Simulation summary

antipolar orthorhombic (Pbca) HfO2 doped with 12.5 cat.% B, charge-compensated by oxygen vacancies on 3.12% of the O sites, stress-free, Hf28B4O62 SQS supercell, one configuration / DFT-LDA (remark: not checked against measurements) / shortest edge length of the pseudo-cubic unit cell: 4.959 Å / intermediate-length cell edge in the pseudocubic setting: 5.019 Å / longest pseudocubic axis: 5.141 Å